Task: estimate the DFT (PBEsol) result for orthorhombic Co1 Ni4 Si10 [Immm].
Answer: bulk modulus 163 GPa

Task: estimate the DFT (r2SCAN) result for WC-type hafnium mononitride.
Answer: density of states within about 0.2 eV of the Fermi level 0.778 states/eV per atom and mean Fermi velocity 3.363 10⁵ m/s